Calculated properties

r2SCAN+rVV10 run on amorphous SiO2 with 4.1 OH per nm², reaction [C4H10O3P]* + Ru(dmbd)(CO)3 → [C4H10O3P]Ru(dmbd)(CO)2* + CO (Ru(dmbd)(CO)3 = tricarbonyl(2,3-dimethylbutadiene)ruthenium) at a full inhibitor layer of butylphosphonic acid (bound by BuPO3H2 + OH* → PC4H10O3* + H2O; 3.4 per nm²), 1.45 nm² cell (remark: an unconfirmed saddle; one patch of a glass that a learned potential made; the slab has a lower form) finished: net Bader charge of the reacting O atom at the TS = -1.52 e, net Bader charge of the reacting Ru atom at the TS = 0.89 e, net Bader charge of the reacting C atom at the TS = 1.10 e
HSE06 on r2SCAN geometries run on a-InGaZnO₄ obtained at a quenching rate of 270 K ps⁻¹, O atom (bonded to 1 In, 1 Ga and 1 Zn; 3.70 Å from the defect) at an O vacancy holding two H (charge +2; as one H on metal and a hydroxyl; the missing O was bonded to 3 Zn; nearest metals Zn at 1.8 Å, Zn at 2.2 Å, Zn at 2.5 Å, Zn at 3.2 Å and In at 3.7 Å) (remark: such values missed their lab check; a learned potential made the glass) finished: NQCC C_Q for ¹⁷O = 5.20 MHz
rev-vdW-DF2 run on otherwise hydrogen-saturated 2×1 silicon (001) surface, band of the rock of SiH3 bonded to Ge (4 modes per cell) at the reacting site after the step Si2H6(g) → SiH3* + SiH3* (at the two atoms of one dimer (bare Ge and bare Ge)), slab model with a cell area of 2.4 nm² (remark: not checked against measurements; the product may have lower forms) finished: surface-normal component of the infrared intensity per cell = 0.7 km/mol
r2SCAN with HSE06 band edges run on zinc-blende GeSi, C at the Ge position (C_Ge), under the most favourable growth conditions for the dopant, Δμ_C = -0.59 eV and Δμ_Ge = 0 eV relative to the elemental phases (remark: not converged with the cell's size; not checked against measurements) finished: formation energy at the VBM for charge state -1 = 3.54 eV
RPBE//r2SCAN+rVV10 run on bare Mo(110), reaction SiMe3(NHSiMe3) → SiMe3* + NHSiMe3* (SiMe3(NHSiMe3) = hexamethyldisilazane), 1.12 nm² cell (remark: not checked against measurements) finished: ΔE_rxn (separated reactants → adsorbed products) = -0.07 eV
r2SCAN+rVV10 run on originally adsorbate-free amorphous Al₂O₃ following oxygen-to-chlorine exchange (5.4 O removed per nm², 2 Cl added per O removed), in-plane supercell area: 1.11 nm2 (remark: a rebuilt layer, which a real surface needn't reach; one patch of a glass that a learned potential made) finished: highest occupied energy level in the top half of the slab with respect to vacuum = -8.19 eV, conduction band minimum of the slab's upper half relative to vacuum = -3.99 eV
transition-state theory on HSE06-D3(BJ)//r2SCAN+rVV10 run on amorphous HfO₂ with 6.7 OH per 100 Å² of surface, reaction O-H* + Ru(EtCp)2 → O-Ru(EtCp)* + EtCpH (Ru(EtCp)2 = bis(ethylcyclopentadienyl)ruthenium) at a full inhibitor layer of acetylacetone (enol) (bound by Hacac + OH* → C5H7O2* + H2O; 3.3 per nm²), less one molecule per cell,, 1.19 nm² surface unit cell, gas-phase pressure of 10 Pa (remark: not checked against measurements; a higher saddle may lie on the way; crowded by its periodic images; from a constrained structure, not a true saddle; one patch of a glass that a learned potential made; the separated products may be too high; with estimated vibrations) finished: log10 of the site-normalized net reaction rate in s⁻¹ at 150 °C, with competing channels neglected = -32.1, log10 of the site-normalized net reaction rate in s⁻¹ at 250 °C, with competing channels neglected = -26.3, log10 of the site-normalized net reaction rate in s⁻¹ at 350 °C, with competing channels neglected = -22.4
B2GP-PLYP-D3(BJ)//ωB97X-D3(BJ) run on the gas-phase dissociation BMe2I → BMeI + CH3 (remark: not checked against measurements) finished: BDE at 0 K = 4.35 eV
rev-vdW-DF2 run on Al[CH3CH(CH2)CH3]2Cl adsorbate on the Al-terminated Al3Ta(110) slab (remark: a pose with a barely broken bond is lower; some starts fell apart, so it may be short-lived) finished: intra-adsorbate Al–Cl bond length = 2.40 Å
ωB97M-V without VV10//ωB97X-D3(BJ) run on gaseous ZnCl(acac), name: (acetylacetonato)chlorozinc finished: μ = 6.10 D
transition-state theory on rev-vdW-DF2//r2SCAN+rVV10 (no better than guessing on published processes) run on adsorbate-free W(110) paired with beta-Si₃N₄(0001) having 6.0 OH and 6.0 NH per square nanometre, initial uptake of tetrakis(dimethylamido)hafnium after the inhibitor aniline (100 Pa; a layer with a one-molecule gap in each cell wherever it stays), precursor partial pressure 10 Pa (remark: this method missed its lab check on sticking probabilities; first steps on ideal surfaces, not a film's selectivity; the slab has a lower form; this approach missed its lab check on selectivity; uptake on W(110) may be too high) finished: log10 of the uptake rate on W(110) over that on hydroxylated Si₃N₄ at 150 °C = 0.0, log10 of the uptake rate on W(110) over that on hydroxylated Si₃N₄ at 250 °C = 0.0, log10 of the uptake rate on W(110) over that on hydroxylated Si₃N₄ at 350 °C = 0.3
r2SCAN ΔSCF on r2SCAN+rVV10 geometries run on (2×2)-O/Ru(0001) (0.25 ML, hcp hollow), N atom (in C2H6NSi; bonded to 2 C and Si) of reacted SiH3(NMe2) (split into C2H7NSi (on Ru) and 2 × H (on Ru)), surface coverage 0.99 nm⁻² (remark: not checked against measurements; other products may be lower) finished: core-level N 1s binding-energy shift (relative to N bonded to 2 C and Si in gaseous SiH3(NMe2), after adding the adsorbate-free surface's work function) = -0.52 eV, initial-state part of the N 1s shift (relative to N bonded to 2 C and Si in gaseous SiH3(NMe2), after adding the adsorbate-free surface's work function) = 1.80 eV, final-state (screening) part of the N 1s shift (relative to N bonded to 2 C and Si in gaseous SiH3(NMe2), after adding the adsorbate-free surface's work function) = -2.32 eV